DFT results

- cubic BaSr3Sn4O12 (barium strontium tin oxide) (space group Im-3m): GGA-PBEsol (remark: doubtful: the cell and its end members may not have kept one structure) energy of mixing from BaSnO3 and SrSnO3 in the Pm-3m structure 0.870 meV/atom
- Mn3O4 (space group I41/amd), neutral Mn vacancy (site 1 of 2), 28-atom cell: GGA-PBE (remark: not the ground state) mean outward shift of the defect site's first shell of neighbours 0.240 Å, largest shift of a host atom 0.457 Å
- metallic rhodium, (11-20) film, ca. 8 Å thick: GGA-PBE work function 4.55 eV
- monoclinic TaSnSe2S2 (space group Pm): PBE+D3(BJ) energy of formation -0.68 eV/atom
- monoclinic Ru-Co compound RuCo4 (space group C2/m), (001) facet, 10.5 Å thick: GGA-PBEsol density of states within about 0.2 eV of the Fermi level 1.499 states/eV per atom, spin polarisation near the Fermi level -27.40 %, largest spin moment on one atom 1.645 μB
- monoclinic TaWSi4 (tantalum tungsten silicide) (space group C2/m), substitutional Zr on the Ta site (Zr_Ta), 1 of 6 replaced: PW91 density of states within about 0.4 eV of the Fermi level 0.257 states/eV per atom
- triclinic Al2GaAs3 (aluminum gallium arsenide) (space group P1): r2SCAN meta-GGA hole mass (harmonic mean over directions) 0.254 m_e
- Pb4S3Se (space group R-3m), (11-20) surface, 4.2 Å film: HSE03 computed smallest direct gap 2.209 eV